crystal	symmetry	system	theory	result	measured
In3Cu5O4	Cm, #8	-	r2SCAN	lattice constant a 5.932 Å; unit-cell parameter b 6.217 Å; c-axis lattice parameter 10.30 Å; mass density 6.348 g/cm3; ⟨dNN⟩ 1.924 Å; conventional unit cell angle β 90.69 degrees	-
SrCaZrMnO6	Pmmm, #47	-	PBEsol	lattice constant a 4.007 Å; unit-cell parameter b 5.508 Å; c-axis lattice parameter 5.521 Å; mass density 5.041 g/cm3; ⟨dNN⟩ 2.079 Å	-
In7GaP4As4	Pmm2, #25	+1.6% biaxial strain parallel to (001)	PBE	lattice constant a 8.637 Å; unit-cell parameter b 8.663 Å; c-axis lattice parameter 5.909 Å; mass density 4.871 g/cm3; ⟨dNN⟩ 2.573 Å; shortest As–X distance (X in the first shell) 2.523 Å	-
W2MoO9	P-3m1, #164	+3% biaxial strain parallel to (0001)	PBE	lattice constant a 5.578 Å; c-axis lattice parameter 6.407 Å; mass density 5.844 g/cm3; ⟨dNN⟩ 1.931 Å; shortest W–X distance (X in the first shell) 1.934 Å; largest W–ligand distance in the first coordination shell 1.934 Å	-
MoZrSe4	P-6m2, #187	+1% biaxial strain parallel to (0001)	rev-vdW-DF2	lattice constant a 3.525 Å; c-axis lattice parameter 12.88 Å; mass density 6.030 g/cm3; ⟨dNN⟩ 2.634 Å; shortest Se–X distance (X in the first shell) 2.592 Å; largest Se–ligand distance in the first coordination shell 2.676 Å	-
Pb3C2Ge	Cmc21, #36	at 8 gigapascals	PBEsol	lattice constant a 3.486 Å; unit-cell parameter b 23.55 Å; c-axis lattice parameter 5.767 Å; mass density 10.07 g/cm3; ⟨dNN⟩ 2.300 Å; shortest C–X distance (X in the first shell) 2.201 Å	-
Ti4Hf4CN7	Amm2, #38	at 5 gigapascals	PBEsol	lattice constant a 4.356 Å; unit-cell parameter b 8.720 Å; c-axis lattice parameter 8.721 Å; mass density 10.18 g/cm3; ⟨dNN⟩ 2.141 Å	-
Sr2HfZrO6	I4/m, #87	-1% biaxial strain parallel to (001)	PBE	lattice constant a 5.739 Å; c-axis lattice parameter 8.409 Å; mass density 6.486 g/cm3; ⟨dNN⟩ 2.188 Å; shortest O–X distance (X in the first shell) 2.074 Å; largest O–ligand distance in the first coordination shell 2.113 Å	-
ScMn2Sb2	P-3m1, #164	+1.2% biaxial strain parallel to (0001)	PBEsol	lattice constant a 4.311 Å; c-axis lattice parameter 6.617 Å; mass density 6.210 g/cm3; ⟨dNN⟩ 2.661 Å; shortest Sc–X distance (X in the first shell) 2.952 Å; largest Sc–ligand distance in the first coordination shell 2.952 Å	-
Pd2Au2In3Sn	Amm2, #38	under uniaxial strain of -1.2% in the [001] direction	LDA	lattice constant a 4.278 Å; unit-cell parameter b 6.863 Å; c-axis lattice parameter 20.55 Å; mass density 11.78 g/cm3; ⟨dNN⟩ 2.737 Å; shortest In–X distance (X in the first shell) 2.732 Å	-
rutile GeO2	P42/mnm	+2.25% biaxial strain in the (001) plane	PBE	lattice constant a 4.587 Å; c-axis lattice parameter 2.872 Å; mass density 5.750 g/cm3; ⟨dNN⟩ 1.895 Å; shortest Ge–X distance (X in the first shell) 1.895 Å; largest Ge–ligand distance in the first coordination shell 2.007 Å	unstrained GeO2 (rutile, P42/mnm): a = 4.39, c = 2.86 Å; unstrained GeO2 (α, tetragonal, P42/mnm): density 6.239 g/cm³ (293 K)
Zr2CSn MAX phase	-	+1.5% biaxial strain parallel to (0001)	r2SCAN	lattice constant a 3.430 Å; c-axis lattice parameter 14.49 Å; mass density 7.043 g/cm3; ⟨dNN⟩ 2.525 Å; shortest Zr–X distance (X in the first shell) 2.332 Å; largest Zr–ligand distance in the first coordination shell 2.332 Å	unstrained Zr2CSn (211 MAX phase, P63/mmc): a = 3.358, c = 14.57 Å; unstrained Zr2CSn (P63/mmc): density 7.2 g/cm³ (theoretical density from lattice parameters)
SnZrGe2O8	Pmm2, #25	-	PBE+D3(BJ)	lattice constant a 3.217 Å; unit-cell parameter b 3.673 Å; c-axis lattice parameter 11.18 Å; mass density 6.072 g/cm3; ⟨dNN⟩ 1.941 Å	-
In4Se3S	R3m, #160	at 1 gigapascals	PBE+D3(BJ)	lattice constant a 3.994 Å; c-axis lattice parameter 48.04 Å; mass density 5.467 g/cm3; ⟨dNN⟩ 2.622 Å; shortest In–X distance (X in the first shell) 2.556 Å; largest In–ligand distance in the first coordination shell 2.781 Å	-
NiCoIn	P63/mmc	at 8 GPa	PBE	lattice constant a 4.271 Å; c-axis lattice parameter 5.082 Å; mass density 9.615 g/cm3; ⟨dNN⟩ 2.491 Å; shortest In–X distance (X in the first shell) 2.466 Å; largest In–ligand distance in the first coordination shell 2.774 Å	-
Cs2HgS2	Pbam	-2.4% biaxial strain in the (010) plane	PBEsol	lattice constant a 7.728 Å; unit-cell parameter b 10.35 Å; c-axis lattice parameter 4.415 Å; mass density 4.990 g/cm3; ⟨dNN⟩ 2.785 Å; shortest Cs–X distance (X in the first shell) 3.503 Å	-
VSn2S3Se3	P3m1, #156	-1% biaxial strain parallel to (0001)	PBE+D3(BJ)	lattice constant a 3.581 Å; c-axis lattice parameter 17.63 Å; mass density 5.270 g/cm3; ⟨dNN⟩ 2.563 Å; shortest S–X distance (X in the first shell) 2.560 Å; largest S–ligand distance in the first coordination shell 2.564 Å	-
Ti2VMoN4	Cm	+1.2% biaxial strain in the (010) plane	PBE	lattice constant a 10.10 Å; unit-cell parameter b 2.939 Å; c-axis lattice parameter 5.346 Å; mass density 6.372 g/cm3; ⟨dNN⟩ 2.047 Å; shortest V–X distance (X in the first shell) 2.017 Å	-
Cd2Zn2S3Se	P3m1	+3% biaxial strain in the (0001) plane	PBEsol	lattice constant a 4.115 Å; c-axis lattice parameter 12.89 Å; mass density 4.664 g/cm3; ⟨dNN⟩ 2.446 Å; shortest Zn–X distance (X in the first shell) 2.319 Å; largest Zn–ligand distance in the first coordination shell 2.488 Å	-
In2AsSb	P3m1	-3% uniaxial strain along [0001]	PBE	lattice constant a 4.542 Å; c-axis lattice parameter 7.200 Å; mass density 5.503 g/cm3; ⟨dNN⟩ 2.705 Å; shortest As–X distance (X in the first shell) 2.647 Å; largest As–ligand distance in the first coordination shell 2.726 Å	-
TiVGe2	Pmm2, #25	-	PBE	lattice constant a 2.941 Å; unit-cell parameter b 4.132 Å; c-axis lattice parameter 5.069 Å; mass density 6.579 g/cm3; ⟨dNN⟩ 2.661 Å	-
HfV2C2Si	P3m1	-2.4% biaxial strain in the (0001) plane	PBE	lattice constant a 3.026 Å; c-axis lattice parameter 8.992 Å; mass density 7.744 g/cm3; ⟨dNN⟩ 2.176 Å; shortest C–X distance (X in the first shell) 2.003 Å; largest C–ligand distance in the first coordination shell 2.197 Å	-
HfSnO4	Cmmm, #65	-	PBEsol	lattice constant a 6.778 Å; unit-cell parameter b 6.830 Å; c-axis lattice parameter 3.197 Å; mass density 8.105 g/cm3; ⟨dNN⟩ 2.074 Å	-
Y9Sc2InN12	C2/m, #12	-	PBE	lattice constant a 5.924 Å; unit-cell parameter b 10.26 Å; c-axis lattice parameter 11.28 Å; mass density 5.770 g/cm3; ⟨dNN⟩ 2.380 Å; conventional unit cell angle β 100.1 degrees	-